Crystal & Space group & System & Functional & Remark & Result \\
\hline
hexagonal vanadium diboride & - & La replacing vanadium, 1 in 8 & HSE & - & substitution energy 6.59 eV \\
MgO2 & Pa-3 & (110) surface, 5.1 Å film & HISS & - & electron affinity 1.77 eV \\
LaPd2Al2 & P4/nmm & neutral antisite La on the Al sublattice (4-fold site), 30-atom cell & BEEF-vdW & - & density of states within about 0.4 eV of the Fermi level 0.714 states/eV per atom \\
In5S7 & C2/m & - & GGA-PBEsol & - & bulk modulus 40 GPa \\
ordered V2In0.5Ga0.5C & P-6m2 & - & GGA-PBEsol & - & bulk modulus 180 GPa \\
Ag3Al & C2/c & neutral vacant Ag site (next to 9 Ag and 3 Al), 32-atom cell, Ag-rich & PET-OMAD-S (machine-learned potential) & - & defect formation energy 0.81 eV \\
Cu2As2O7 & C2/c & N substituting for O (site 1 of 4), 1 in 28 & r²SCAN & not the ground state & substitution energy 4.26 eV \\
Ca4ZnAl & P4/mmm & - & WC & - & density of states within about 0.2 eV of the Fermi level 0.773 states/eV per atom \\
LuCuO2 & R-3m & - & r²SCAN & - & computed widest gap near the Fermi level 2.751 eV; computed gap between filled and empty levels 2.751 eV \\
NbV7W6 & Pm & - & PET-MAD-S 1.6 (machine-learned potential) & - & energy of formation -0.10 eV per atom \\
NiAgCu5 & I4mm & - & EAM (force field) & without LO-TO splitting & top optical phonon 265 cm⁻¹ \\
Mg2Cr2Fe4B7C & C2/m & far pair & SevenNet-l3i5 (machine-learned potential) & - & interaction energy of the pair (negative for attraction) -0.198 eV \\
Hf2TaS3Se3 & R3 & - & rVV10 & - & energy of formation -1.27 eV per atom \\
Nb4SnC2S & P-6m2 & neutral vacant Sn site, 32-atom cell & BEEF-vdW & - & density of states within about 0.4 eV of the Fermi level 0.472 states/eV per atom \\
AlB4P3As2 & R3m & - & HSE & - & computed widest gap near the Fermi level 0.844 eV; computed gap between filled and empty levels 0.844 eV \\
GaAl5P2As4 & P3m1 & neutral vacant Al site (site 4 of 5), 48-atom cell & r2SCAN+D3(BJ)-ATM & doubtful: the moment doesn't fit the electron count, so bands are partly filled on this k-mesh & net spin moment of the cell 1.222 μB; largest spin moment on one atom 0.307 μB \\